First-principles data

| Compound | Case | Method | Remark | O 1s binding energy shift in the initial-state approximation, relative to the O mean in the pristine film [eV] | Initial-state O 1s core-level binding energy shift relative to the same atom in the defect-free structure [eV] |
|---|---|---|---|---|---|
| amorphous InGaZnO4 of low density (4.75 g/cm³) | O atom (bonded to 2 In and 1 Zn; 3.20 Å from the defect) at interstitial H (charge -1; as a hydroxyl; nearest metals Ga at 2.3 Å, Zn at 2.4 Å, In at 2.6 Å, Zn at 2.9 Å and In at 3.0 Å) | r2SCAN | not checked against measurements; a learned potential made the glass; metals trap two of the electrons, and in HSE06 such forms are almost never as stable as charge +1; without the cell's charged background, about 0.2 eV higher per unit of positive charge; with the core hole its sign may differ | 0.02 | -0.05 |